| formula | symmetry | case | functional | copper heat of solution [eV] | E_sol(Cu) at the solubility limit [eV] | Cu-induced volume change per dopant atom [Å3] | heat of solution at saturation minus that from the element [eV] |
|---|---|---|---|---|---|---|---|
| Nb4WSi3 | I4/mcm | Cu at infinite dilution | r²SCAN | 0.79 | 0.96 | 0.1 | 0.16 |
| titanium nitride | - | Cu at infinite dilution | GGA-PBEsol | 2.05 | 2.05 | 0.4 | 0.00 |
| PaB2C | Cmmm | Cu at infinite dilution | r²SCAN | 2.03 | 2.03 | 8.7 | 0.00 |
| MgTi3C2N2 | R-3m | Cu at infinite dilution | r²SCAN | 2.97 | 3.08 | 10.1 | 0.11 |
| CoHfN2 | P3m1 | Cu at infinite dilution | r²SCAN | 0.64 | 0.64 | 0.7 | 0.00 |
| Sc3Ti3N5 | Cm | Cu at infinite dilution | r²SCAN | 3.23 | 3.30 | -1.1 | 0.07 |
| ScTi5N4 | P-1 | dilute Cu solute | GGA-PBEsol | 3.13 | 3.27 | -0.3 | 0.14 |
| ReCoOs2 | Cmcm | Cu at infinite dilution | r²SCAN | 0.95 | 0.95 | 1.6 | 0.00 |
| FeGa4 | Im-3m | Cu at infinite dilution | r²SCAN | 0.46 | 0.76 | -5.4 | 0.30 |
| Hf2AlN MAX phase | - | Cu at infinite dilution | r²SCAN | 0.67 | 1.16 | -1.6 | 0.49 |
| Ta3C2 | R-3m | Cu at infinite dilution | r²SCAN | 2.43 | 2.43 | -1.6 | 0.00 |
| Ti2TaC2N | P6_3/mmc | Cu at infinite dilution | r²SCAN | 2.82 | 2.82 | 0.7 | 0.00 |
| Ti5N4 | P-1 | dilute Cu solute | r²SCAN | 2.82 | 2.85 | -0.6 | 0.02 |
| WCrCo2B2 | Pmn2_1 | Cu at infinite dilution | r²SCAN | 0.82 | 0.82 | 1.2 | 0.00 |
| HfRe2 | P6_3/mmc | Cu at infinite dilution | r²SCAN | 0.05 | 0.29 | -3.4 | 0.23 |
| Zr2NbC3 | Fddd | dilute Cu solute | r²SCAN | 2.67 | 2.67 | 9.3 | 0.00 |